DFT results

[PBE] YInGeSiO7 in P1, +1% biaxial strain in the (001) plane: lattice parameter a = 4.913 Å, b-axis lattice constant = 5.676 Å, c-axis lattice parameter = 5.648 Å, volumetric mass density = 4.655 g/cm³, ⟨d_NN⟩ = 1.792 Å, minimum distance from Ge to its nearest neighbors = 1.758 Å